- HfO2 with the monoclinic P21/c structure, Mg acceptors on 6.25% of the cation sublattice, O-site vacancies (3.12%) providing charge compensation, epitaxial constraint: polar phase (111), biaxial strain 0%, orientation of lowest energy for this phase, 1 SQS, Hf30Mg2O62: LDA (remark: not checked against measurements; the monoclinic phase is strongly distorted) shortest edge length of the pseudo-cubic unit cell 5.021 Å, intermediate edge length of the pseudocubic cell 5.080 Å, long-axis lattice parameter of the pseudocubic cell 5.243 Å